We ran r2SCAN on CdCu₃Mg₂Y₃ (space group No. 38) (-0.75% isotropic strain within the (001) plane) and found that its calculated band gap is 0.00 eV.